DFT results

C1 Li1 O2 in P21/c, No. 14, N_C, 1 in 8
functional: DFT (PBEsol)
calculated widest gap near the Fermi level: 2.068 eV
calculated gap between filled and empty levels: 0.661 eV